r2SCAN predicts that rhombohedral palladium antimonide (Pd₄Sb) [R3̄m] has a density of 11.40 g/cm³, a signed distance to the hull of all other phases (positive above) of 34 meV per atom, a crystal binding energy relative to isolated atoms of 4.11 eV/atom and an electronic DOS g(E_F) of 0.42 per eV per atom. r2SCAN+rVV10 predicts that Fr3C8 [R-3m] has a heat of formation of -0.04 eV/atom. r2SCAN gives orthorhombic La₃₂O₃₁Se₈S₁₆F [Pmm2] (spin-paired calculation) a density of 5.61 g/cm³ and a crystal binding energy relative to isolated atoms of 6.36 eV/atom. r2SCAN+rVV10 predicts that tetragonal MgCdGe₂As₄ [I4̄] has a compression modulus of 63 GPa. r2SCAN gives tetragonal bismuth nickel oxide (Bi₂NiO₄) [P4/ncc] a heat of formation of -1.24 eV/atom. r2SCAN gives tetragonal rhenium gold aluminum silicide (Re₂Au₇Al₂Si₂) [I4/mmm] a modulus of elasticity in shear of 62 GPa and a modulus of elasticity of 166 GPa. r2SCAN predicts that the (101) surface of Li2Cu2HgZnSnSiS8 [P2] has a γ_surf of 0.56 J/m^2. HSE06 predicts that rhombohedral NaLaTi₂O₆ (sodium lanthanum titanate) [R32] has a net magnetization of 0.00 Bohr magnetons per atom. HSE06 gives monoclinic Hg₃Cd₄O₆(OH)Cl [C2/m] a calculated E_g of 1.84 eV. r2SCAN predicts that the (112) surface of CdZnSiO4 [Pnma] has a γ_surf of 1.08 J/m^2. RPBE gives the (112̄0) face of trigonal Ni₁₃In₉ intermetallic [P3̄m1] (slab: large) a H adsorption energy (RPBE) of -0.64 eV. r2SCAN+U gives HgMoO4 [C2/c] a density of 7.24 g/cm³ and a signed distance to the hull of all other phases (positive above) of -61 meV per atom.